DFT results

Task: estimate the SG4 result for WMoRuCu [Pmm2].
Answer: electronic density of states near the Fermi level (within about 0.2 eV) 0.757 states/eV per atom, mean Fermi speed 3.838 10⁵ m/s, direction-averaged Drude plasma frequency 5.165 eV and mean ρ0 × λ over crystal directions 8.742 10⁻¹⁶ Ω m²

Q: What does HSEsol give for TaMo5 [Cmmm] (under an applied pressure of 15 GPa)?
A: The electronic density of states near the Fermi level (within about 0.2 eV) is 0.408 states/eV per atom.

Task: estimate the r²SCAN+SOC result for C54 titanium disilicide.
Answer: electronic density of states near the Fermi level (within about 0.2 eV) 0.345 states/eV per atom

Q: What does LAK give for Cu3Ni [P63/mmc]?
A: The electronic density of states near the Fermi level (within about 0.2 eV) is 0.443 states/eV per atom.

Q: What does HSE06 give for YZrIn2 [Fm-3m]?
A: The electronic density of states near the Fermi level (within about 0.2 eV) is 1.006 states/eV per atom and the mean Fermi speed is 3.502 10⁵ m/s.

Q: What does r²SCAN give for ordered Hf0.5Ti0.5Mo [Fm-3m]?
A: The electronic density of states near the Fermi level (within about 0.2 eV) is 1.542 states/eV per atom, the mean Fermi speed is 4.416 10⁵ m/s, the direction-averaged Drude plasma frequency is 7.894 eV and the mean ρ0 × λ over crystal directions is 4.487 10⁻¹⁶ Ω m².

Task: estimate the HSE06 result for MnPd2Pb [Fm-3m] ((001)-plane biaxial strain: +1.2%).
Answer: electronic density of states near the Fermi level (within about 0.2 eV) 0.344 states/eV per atom, degree of spin polarisation around EF -1.66 %, largest local spin magnetic moment μ_spin 4.571 μB, elastic strain energy 1.274 meV atom⁻¹ and ⟨σ∥⟩ (tension positive) 0.930 GPa

Q: What does r²SCAN+rVV10 give for Cr2InB2 [Cmmm]?
A: The electronic density of states near the Fermi level (within about 0.2 eV) is 0.711 states/eV per atom.

Q: What does WC give for Ti2TaZrN4 [I4/mmm]?
A: The electronic density of states near the Fermi level (within about 0.2 eV) is 0.420 states/eV per atom.

Task: estimate the LDA result for GeSe2 (germanium(IV) selenide) [P63mc] (remark: doubtful: it relaxed to a cell whose proportions differ from the given one's by over 8%).
Answer: electronic density of states near the Fermi level (within about 0.2 eV) 0.277 states/eV per atom

Task: estimate the r²SCAN result for TaZn3 [Pm-3m].
Answer: electronic density of states near the Fermi level (within about 0.2 eV) 0.297 states/eV per atom, mean Fermi speed 6.205 10⁵ m/s, direction-averaged Drude plasma frequency 4.820 eV and mean ρ0 × λ over crystal directions 15.12 10⁻¹⁶ Ω m²

Q: What does r²SCAN give for ordered ScTe0.5Se0.5 [P-6m2] (+1.5% axial strain in the [0001] direction)?
A: The electronic density of states near the Fermi level (within about 0.2 eV) is 0.667 states/eV per atom, the mean Fermi speed is 3.055 10⁵ m/s, the direction-averaged Drude plasma frequency is 2.831 eV, the unscreened plasma energy in the basal plane is 2.709 eV, the ħω_p,c is 3.060 eV and the mean ρ0 × λ over crystal directions is 22.38 10⁻¹⁶ Ω m².

Q: What does r²SCAN+SOC give for Ni3In2Ag [P6/mmm]?
A: The electronic density of states near the Fermi level (within about 0.2 eV) is 0.761 states/eV per atom.

Q: What does HSE06 give for Ti5Cr [P-1]?
A: The electronic density of states near the Fermi level (within about 0.2 eV) is 0.628 states/eV per atom.

Task: estimate the LDA result for CoNiW2As4 [P-3m1] (lattice parameters set to CoNiW2P4 values).
Answer: electronic density of states near the Fermi level (within about 0.2 eV) 0.286 states/eV per atom

Q: What does vdW-DF3-opt2 give for HfTi2 [P6/mmm] (lattice parameters set to HfZr2 values)?
A: The electronic density of states near the Fermi level (within about 0.2 eV) is 1.087 states/eV per atom and the mean Fermi speed is 2.049 10⁵ m/s.

Q: What does HSE06 give for Ti4CuAg [P4/mmm] (lattice parameters set to Ti4AuAg values)?
A: The electronic density of states near the Fermi level (within about 0.2 eV) is 0.401 states/eV per atom.

Q: What does PBEsol give for ordered Si0.5Ge0.5 [R3] (under an applied pressure of 7.5 GPa)?
A: The electronic density of states near the Fermi level (within about 0.2 eV) is 0.182 states/eV per atom.

Task: estimate the PBEsol result for PdAl2Se4 [I-42m].
Answer: electronic density of states near the Fermi level (within about 0.2 eV) 0.581 states/eV per atom

Task: estimate the PBEsol result for InPd2Cu [Fm-3m].
Answer: electronic density of states near the Fermi level (within about 0.2 eV) 0.408 states/eV per atom and mean Fermi speed 7.970 10⁵ m/s

Q: What does r²SCAN+SOC give for La2Ge2Se [R-3m] (lattice parameters set to La2Ge2Te values)?
A: The electronic density of states near the Fermi level (within about 0.2 eV) is 0.378 states/eV per atom.

Q: What does SOGGA give for Ir2ZnGe [Fm-3m] (lattice parameters set to Ni2ZnGe values)?
A: The electronic density of states near the Fermi level (within about 0.2 eV) is 0.351 states/eV per atom, the mean Fermi speed is 4.162 10⁵ m/s, the direction-averaged Drude plasma frequency is 5.500 eV and the mean ρ0 × λ over crystal directions is 14.89 10⁻¹⁶ Ω m².

Task: estimate the LDA result for Hf2NbSe2Te4 [P3m1].
Answer: electronic density of states near the Fermi level (within about 0.2 eV) 0.400 states/eV per atom

Task: estimate the r²SCAN+D3(BJ) result for Zr2SiAsTe2 [P-4m2] ((001)-plane biaxial strain: +1.5%).
Answer: electronic density of states near the Fermi level (within about 0.2 eV) 0.223 states/eV per atom, elastic strain energy 5.665 meV atom⁻¹ and ⟨σ∥⟩ (tension positive) 2.571 GPa

Q: What does r²SCAN+SOC give for PdPb2 [I4/mcm] (lattice parameters set to PdIn2 values)?
A: The electronic density of states near the Fermi level (within about 0.2 eV) is 0.441 states/eV per atom.

Task: estimate the r²SCAN+rVV10 result for YNi2Zn4 [I4/mmm].
Answer: electronic density of states near the Fermi level (within about 0.2 eV) 0.459 states/eV per atom

Q: What does r²SCAN give for Sr2AuZn [Amm2]?
A: The electronic density of states near the Fermi level (within about 0.2 eV) is 0.635 states/eV per atom, the mean Fermi speed is 4.280 10⁵ m/s, the direction-averaged Drude plasma frequency is 3.789 eV and the mean ρ0 × λ over crystal directions is 20.10 10⁻¹⁶ Ω m².

Q: What does HSE06 give for HfTaCSb [P63mc]?
A: The electronic density of states near the Fermi level (within about 0.2 eV) is 0.193 states/eV per atom.

Q: What does HSE06 give for Ru3Al5 [I4mm]?
A: The electronic density of states near the Fermi level (within about 0.2 eV) is 0.230 states/eV per atom.

Q: What does AM05 give for A15 trivanadium silicide [Pm-3n]?
A: The electronic density of states near the Fermi level (within about 0.2 eV) is 1.553 states/eV per atom.

Task: estimate the LDA result for CaPt3P [P4mm].
Answer: electronic density of states near the Fermi level (within about 0.2 eV) 0.454 states/eV per atom

Task: estimate the OFR2 result for PtTiCu2 [Cmmm].
Answer: electronic density of states near the Fermi level (within about 0.2 eV) 0.549 states/eV per atom and mean Fermi speed 3.868 10⁵ m/s